Simulation summary

formula  symmetry  functional  ρ [g/cm³]  energy relative to the most stable decomposition products [meV/atom]  E_coh [eV per atom]
TiLi₂TeO₆  Pnn2  r2SCAN+rVV10  4.59  -18  5.02